r²SCAN gives tetragonal K4TlF5 [I4] a formation energy from the elements of -2.71 eV per atom. HSE gives Ba3SrAg4S6 [Cm] a formation energy from the elements of -1.37 eV per atom. r²SCAN gives cubic Cs2VMnF6 [Fm-3m] a formation energy from the elements of -3.02 eV per atom. optB88-vdW predicts that orthorhombic W2PtPd3 [Pmm2] has a formation energy from the elements of -0.16 eV per atom. GGA-PBEsol gives tetragonal Fr2K2OI2 [I4/mmm] a formation energy from the elements of -1.41 eV per atom. optPBE-vdW predicts that tetragonal YRhSi [P4/nmm] has a formation energy from the elements of -0.97 eV per atom. GGA-PBEsol predicts that tetragonal HfCuGe [P4/nmm] has a formation energy from the elements of -0.57 eV per atom. r²SCAN gives trigonal Cu2GaAl2 [P-3m1] a formation energy from the elements of -0.14 eV per atom. r²SCAN predicts that Zr2AuAg [P4mm] has a formation energy from the elements of -0.37 eV per atom. DFT-LDA predicts that orthorhombic SnWO5 [Amm2] has a formation energy from the elements of -2.07 eV per atom. rVV10 predicts that orthorhombic Y4SeS3Cl4 [Fmm2] has a formation energy from the elements of -2.34 eV per atom. MS0 predicts that Ag2Al2STeSe2 [C2] has a formation energy from the elements of -0.64 eV per atom.